Computed values

transition-state theory on r²SCAN+rVV10 gives the reaction O-H* + Hf(NEtMe)4 → O-Hf(NEtMe)3* + HNEtMe (Hf(NEtMe)4 = tetrakis(ethylmethylamido)hafnium) at a full inhibitor layer of trimethoxy(propyl)silane (bound by Si(nPr)(OMe)3 + H* → SiC5H13O2* + CH4O; 2.5 per nm²), less one molecule per cell, on amorphous HfO2 with 6.7 OH per nm² (1.19 nm² cell, gas at 10 Pa) (remark: not checked against measurements; crowded by its periodic images; one patch of a glass that a learned potential made; with estimated vibrations) an Arrhenius activation energy of the surface reaction starting from the adsorbed state at 250 °C of 1.22 eV, a log10 of the forward prefactor in s⁻¹ at 250 °C, with the adsorbed state as the initial state of 10.1 and a log k (base 10, k in s⁻¹) for the surface reaction from the adsorbed state at 250 °C of -1.6. PBEsol on HSE06 geometries predicts that Ga on Si's site next to a vacancy of Si in diamond cubic Si in Fd-3m (charge -1, spin 1, about C3v symmetry, nucleus: Si with 3 Si at 2.37 Å, with the most spin, mean of 3 alike) has an atomic spin population (Voronoi partitioning) of 0.308 electrons. optB88-vdW//rev-vdW-DF2 gives the elementary step CH₃C(O)CHCCH* → CH₂C(O)CHCCH* + H* at the Al/Ir-terminated (110) surface of IrAl (remark: not checked against measurements) a reaction energy at infinite separation of the adsorbed species of 0.02 eV. transition-state theory on HSE06-D3(BJ)//r²SCAN+rVV10 gives isopropoxodimethylaluminium adsorbed on a full inhibitor layer of bis(dimethylamino)dimethylsilane (bound by SiMe2(NMe2)2 + H* → SiC4H12N* + C2H7N; 1.8 per nm²) on amorphous Al2O3 with 7.2 OH per nm² (1.11 nm² cell) (remark: not checked against measurements; one patch of a glass that a learned potential made; the slab has a lower form; with estimated vibrations) an activation energy for molecular desorption from the Arrhenius equation at 250 °C of 1.91 eV, a common logarithm of k_des in s⁻¹ for the molecularly adsorbed species leaving intact at 150 °C of -1.3, a common logarithm of k_des in s⁻¹ for the molecularly adsorbed species leaving intact at 250 °C of 3.1 and a common logarithm of k_des in s⁻¹ for the molecularly adsorbed species leaving intact at 350 °C of 6.0. r2SCAN gives an O atom (bonded to 1 In and 2 Ga at 1.85 to 2.18 Å) in amorphous In-Ga-Zn oxide (In:Ga:Zn = 2:2:1) (defect-free, quenched sample 3) (remark: such values missed their lab check; a learned potential made the glass) a ¹⁷O C_Q of 4.28 MHz and an EFG asymmetry parameter η of 0.69. PBEsol + Boltzmann transport with a constant mean free path gives La2InSi2 in Pbam (r2SCAN structure, axes c < a < b) (remark: the same calculation in r2SCAN missed its lab check; so anisotropic that a polycrystal's value can lie far from the mean) an apparent carrier density 1/(e·abs(⟨RH⟩)) at 295 K of 0.532 ×10²² cm⁻³ and a μ_Hall/ℓ (T = 295 K, MFP ℓ in nm) of 3.53 cm²/Vs. PBE0-D3(BJ)//ωB97X-D3(BJ) predicts that the gas-phase ion-pair formation e⁻ + ScHCl2 → ScHCl⁺ + Cl⁻ + e⁻ (remark: not checked against measurements) has a thermochemical onset at 0 K of 8.57 eV. r2SCAN predicts that Hf₀.₅Zr₀.₅O₂ (polar orthorhombic Pca2₁) doped with Mg on 3.12% of the cation sublattice and charge-balanced by vacancies on 1.56% of O sites ((111) film at +2% biaxial strain, one quasi-random Zr16Hf15MgO63 cell, uniform polarization reversal through the tetragonal structure) (remark: the same calculation in r2SCAN+rVV10 missed its lab check; real films switch at far lower fields) has an ideal coercive field from the steepest point of the switching energy profile, forward of 9.1 MV/cm and an intrinsic switching field from the maximum slope of the energy path, backward of 4.8 MV/cm. r2SCAN predicts that Heusler Cu₂ZrAl in Fm3̄m (remark: not checked against measurements) has a Cu p-state weight in the summed PDOS at EF of 6 % and a Cu d-state weight in the summed PDOS at EF of 15 %. HSE06 on r²SCAN geometries gives an O atom (bonded to 1 In, 1 Ga and 1 Zn at 1.82 to 2.11 Å) in amorphous InGaZnO4 of low density (5.24 g/cm³) (defect-free, quenched sample 8) (remark: such values missed their lab check; a learned potential made the glass) a ¹⁷O C_Q of 4.57 MHz. optB88-vdW//r²SCAN+rVV10 gives H2 adsorbed on 0.50 ML O/W(110) in the (2×1) phase (3-fold hollow sites) (1.13 nm² cell) (remark: not checked against measurements) a molecular adsorption energy (negative if bound) of -0.07 eV. r²SCAN+rVV10 gives the reaction 1/2 Cl2(g) → Cl(surface) on RuAl(110) + 8.0 Cl/nm² (adsorbed on the bare surface) (1.00 nm² cell) (remark: this method missed its lab check; r2SCAN+rVV10's magnetism here may be an artefact) an average reaction energy from zero to this coverage of -2.49 eV and an incremental reaction energy, averaged from 4.0 per nm² up to this coverage of -2.41 eV. rev-vdW-DF2 predicts that CH₃CH(CH₃)OH(ads) on the mixed Si–Ti termination of C54-TiSi₂(131) (unit cell edges a < b < c) has a change in zero-point vibrational energy (ZPVE) upon adsorption of 0.03 eV, a net QTAIM charge on the adsorbate of 0.00 e, an adsorption-induced work function change at a coverage of one adsorbate per 1.11 nm² of -0.93 eV and a harmonic ν_max of the adsorbate of 3565 1/cm. LAK on r²SCAN geometries gives an O atom (bonded to 2 In and 1 Ga; 3.60 Å from the defect) at interstitial H (charge +1; as a hydroxyl; nearest metals Zn at 2.5 Å, In at 2.5 Å, Zn at 2.7 Å, In at 2.8 Å and Ga at 3.5 Å) in amorphous phase of In-Ga-Zn-O with 3:1:2 cation stoichiometry (remark: such values missed their lab check; a learned potential made the glass; includes a lasting rearrangement of the glass) a ¹⁷O C_Q of 4.89 MHz. transition-state theory on RPBE//r²SCAN+rVV10 predicts that the reaction P(SiH3)3(g) + Cl* → P(SiH3)2* + SiH3Cl(g) (exchange with a surface group; the two bonds swap partners) at a surface Ge atom next to Ge on Cl/Si(001)-(2×1) (2.36 nm² cell) (remark: not checked against measurements) has a lg(r/s⁻¹) per free surface site, gas → TS, 1 Torr, 400 °C of -21.3, a lg(r/s⁻¹) per free surface site, gas → TS, 1 Torr, 600 °C of -16.7, a lg(r/s⁻¹) per free surface site, gas → TS, 1 Torr, 800 °C of -13.8 and a lg(r/s⁻¹) per free surface site, gas → TS, 1 Torr, 1000 °C of -11.7. PW6B95-D3(BJ)//ωB97X-D3(BJ) predicts that the gas-phase reaction Ru(chd)(CO)2 + HOSiH2OSiH2OH → RuH(OSiH2OSiH2OH)(chd)(CO)2 (second reactant: a molecular model of a pair of neighbouring silanols; surface modeled: silica; chd: 1,3-cyclohexadiene) (remark: not checked against measurements; a proton relay through the neighboring OH wasn't searched, and can be far lower) has an activation enthalpy ΔH‡ at 298 K for the singlet pathway from isolated reactants of 72.4 kJ mol⁻¹. PBEsol ΔSCF on r²SCAN+rVV10 geometries gives an N atom (bonded to 2 H, and to 2 Ru of the surface) of intact adsorbed NH2 on 0.25 ML O(hcp)/Ru(0001)-(2×2) (coverage 0.99 per nm²) a N 1s core-electron binding energy (CEBE) from EF on a scale anchored to one measured line of 398.08 eV. HSE06-D3(BJ)//r²SCAN+rVV10 predicts that the reaction SiMe3(NMe2) → SiMe3* + NMe2* (dissociative adsorption) on bare rutile TiO2(110) (1.15 nm² cell) (remark: r2SCAN+rVV10 missed its lab check on barriers; sensitive to the slab's thickness) has an activation energy with respect to the adsorbed reactant of 1.05 eV, a transition state energy with respect to the isolated reactants of -0.27 eV, a backward reaction barrier of 1.99 eV and an overall energy barrier (largest rise from any state to a later one) of 1.05 eV. HSE06 predicts that a Si atom (bonded to 4 O at 1.58 to 1.65 Å; 0.8 Å into the amorphous SiO2 from the interface) in a stack of HfO₂ on SiO₂ (both amorphous, model 2) (remark: one small model of the interface) has a Si IAO charge (ground state) of 1.78 e. PBEsol on HSE06 geometries gives Zn-site Cu in zincite (ZnO) (charge 0, spin 1/2, about Cs symmetry, nucleus: Cu with 4 O at 1.89 to 2.01 Å, part of the defect and with the most spin) (remark: transition-metal guests' couplings missed their lab check; not a gapped ground state in this method; its structure isn't quite that of the measured centre; the orbital term is left out, and may be large) an anisotropic part (A∥ − A_iso)/2 of the ⁶³Cu hyperfine interaction of 184 MHz. LDA gives Sc-substituted m-phase Hf₀.₂₅Zr₀.₇₅O₂ (P21/c) with a Sc cation fraction of 6.25% and a compensating O-vacancy fraction of 1.56% (stress-free, one quasi-random Zr23Hf7Sc2O63 cell) (remark: not checked against measurements) a shortest pseudocubic lattice parameter of 5.082 Å, an intermediate edge length of the pseudocubic cell of 5.161 Å and a longest pseudocubic lattice parameter of 5.235 Å. LC-ωPBE-D3(BJ)/SMD//B3LYP-D4 gives the reaction in which H₂O₂ in water oxidizes the silicon–germanium bond of the SiGe model cluster SiH(OH)₂-GeH₃ (3 further explicit waters, etchant at 1 mol/L, an alternative to the lowest path found, multistep oxidation) (remark: this method missed its lab check; ωB97M-V's barriers for Ge and SiGe are far above those from measured etch rates) a ΔG‡ at 25 °C (maximum rise in G from the reactants or any prior minimum) of 141.5 kJ mol⁻¹. HSE06 predicts that interstitial O in amorphous In-Zn oxide (In:Zn = 5:1) (at a site where it rests at charge 0 as a peroxide ion, with O bonded to Zn at 1.95 Å, In at 2.36 Å, and O bonded to Zn at 2.12 Å, In at 2.15 Å, Fermi level at the conduction band minimum, against ½O2) (remark: a learned potential made the glass; not checked against measurements, and a related check on crystals missed; a single hole may be bound too weakly; one site in one model) has an E_form, charge state -1 of 0.87 eV. r²SCAN-D4//ωB97X-D3(BJ) gives gaseous SbH2Ph (name: dihydrido(phenyl)antimony) (remark: not checked against measurements) an IE_v of 8.77 eV and an AIE of 8.18 eV.